{"compound": "diamond-cubic Ge", "system": "pair made of a substitutional B dopant and a substitutional P dopant (B_Ge–P_Ge), at the measured lattice, charge 0, C3v symmetry", "method": "DFT-PBEsol", "B–P bond length at the defect (64-site supercell, single k-point) [Å]": 2.057}
{"compound": "loss of H⁺ from [TeO(C2H3O2)(OH)4]⁻ to give [TeO2(C2H3O2)(OH)3]²⁻ in aqueous solution", "system": "ligand, in any protonation state: acetate", "method": "ωB97M-V/C-PCM//B3LYP-D4 with no outer waters and a literature proton hydration energy", "remark": "the same calculation in ωB97M-V/SMD missed its lab check", "−log Ka at 25 °C": 17.1}
{"compound": "polar orthorhombic (Pca21) HfO2 with Ho on 12.5% of the cation sites and compensating vacancies on 3.12% of the O sites", "system": "stress-free, one quasi-random Hf28Ho4O62 cell, uniform polarization reversal with oxygen crossing the cation planes, through Pbcm", "method": "r2SCAN+rVV10", "remark": "4f levels left out", "transition-state volume per cation [Å3]": 33.34, "computed energy gap (at the transition state) [eV]": 3.79}
{"compound": "bilayer of GaSe-type Ga2SSe (Se-Ga-Ga-S from the bottom) on SnS2 in AbC BccB stacking", "system": "sites lettered from the bottom, anions in capitals, strained to a common lattice", "method": "HSE06 on r2SCAN+rVV10 geometries", "remark": "not checked against measurements", "E_VBM − E_vac (top-side vacuum, k at 0.24 of Γ→K) [eV]": -6.589, "layer 1 character of the valence-band maximum (bottom layer = 1) [%]": 6, "layer 2 character of the valence-band maximum (bottom layer = 1) [%]": 94, "M-valley conduction band edge Ec relative to the vacuum level on the upper side [eV]": -5.156, "fraction of the CBM probability density in layer 1 from the bottom [%]": 98, "fraction of the CBM probability density in layer 2 from the bottom [%]": 2}